DFT results

| Formula | Symmetry | Theory | Energy of formation [eV per atom] |
|---|---|---|---|
| Ba2Ca2P2O | I4/mmm | DFT (PBEsol) | -1.72 |